Computed values

DFT (LDA) gives ordered Ga$_{0.75}$Al$_{0.25}$N (P3m1, #156) ((0001)-plane biaxial strain: +2.4%) an energy relative to the unstrained cell of 16.76 meV/atom and a mean in-plane stress, positive in tension of 10.15 GPa.
SevenNet-0 (machine-learned potential) gives Ca$_{2}$AuCuP$_{2}$ (P$\bar{6}$m2, #187) ((10$\bar{1}$0)-plane biaxial strain: -1%) a lowest optical phonon at the zone centre (negative if imaginary) of 34.94 cm⁻¹.